{"compound": "NaLi2H3", "space_group": "#71", "system": "carriers: holes", "method": "PBEsol, with the gap widened to HSE06's", "optical dielectric constant ε∞ with the gap opened to match HSE06": 3.3, "total (electronic + ionic) dielectric constant with the gap shifted to that of HSE06": 11.5}
{"compound": "Cd2SbI", "space_group": "#122", "system": "carriers: electrons", "method": "PBEsol, with the gap widened to HSE06's", "optical dielectric constant ε∞ with the gap opened to match HSE06": 7.2, "total (electronic + ionic) dielectric constant with the gap shifted to that of HSE06": 12.0}
{"compound": "SbSeI", "space_group": "#156", "system": "carriers: electrons", "method": "PBEsol, with the gap widened to HSE06's", "optical dielectric constant ε∞ with the gap opened to match HSE06": 11.1, "total (electronic + ionic) dielectric constant with the gap shifted to that of HSE06": 35.2}
{"compound": "K2LiGaF6", "space_group": "#225", "system": "carriers: electrons", "method": "PBEsol, with the gap widened to HSE06's", "optical dielectric constant ε∞ with the gap opened to match HSE06": 2.1, "total (electronic + ionic) dielectric constant with the gap shifted to that of HSE06": 8.1}
{"compound": "zincblende BeS", "system": "carriers: holes", "method": "PBEsol, with the gap widened to HSE06's", "optical dielectric constant ε∞ with the gap opened to match HSE06": 4.8, "total (electronic + ionic) dielectric constant with the gap shifted to that of HSE06": 6.8}
{"compound": "Mg3(BO3)2", "space_group": "Pnnm", "system": "carriers: electrons", "method": "PBEsol, with the gap widened to HSE06's", "optical dielectric constant ε∞ with the gap opened to match HSE06": 2.7, "total (electronic + ionic) dielectric constant with the gap shifted to that of HSE06": 7.3}
{"compound": "TlLaCd2Se4", "space_group": "#164", "system": "carriers: electrons", "method": "PBEsol, with the gap widened to HSE06's", "optical dielectric constant ε∞ with the gap opened to match HSE06": 7.4, "total (electronic + ionic) dielectric constant with the gap shifted to that of HSE06": 20.0}
{"compound": "zincblende ZnS", "system": "carriers: holes", "method": "PBEsol, with the gap widened to HSE06's", "optical dielectric constant ε∞ with the gap opened to match HSE06": 5.2, "total (electronic + ionic) dielectric constant with the gap shifted to that of HSE06": 8.4}
{"compound": "Li3Zn2SbO6", "space_group": "#12", "system": "carriers: electrons", "method": "PBEsol, with the gap widened to HSE06's", "optical dielectric constant ε∞ with the gap opened to match HSE06": 3.4, "total (electronic + ionic) dielectric constant with the gap shifted to that of HSE06": 19.0}
{"compound": "K3TlF4", "space_group": "#160", "system": "carriers: electrons", "method": "PBEsol, with the gap widened to HSE06's", "optical dielectric constant ε∞ with the gap opened to match HSE06": 2.4, "total (electronic + ionic) dielectric constant with the gap shifted to that of HSE06": 14.6}
{"compound": "wurtzite BeO", "space_group": "#186", "system": "carriers: holes", "method": "PBEsol, with the gap widened to HSE06's", "optical dielectric constant ε∞ with the gap opened to match HSE06": 2.9, "total (electronic + ionic) dielectric constant with the gap shifted to that of HSE06": 6.9}
{"compound": "AuCl", "space_group": "#138", "system": "carriers: holes", "method": "PBEsol, with the gap widened to HSE06's", "optical dielectric constant ε∞ with the gap opened to match HSE06": 4.9, "total (electronic + ionic) dielectric constant with the gap shifted to that of HSE06": 5.6}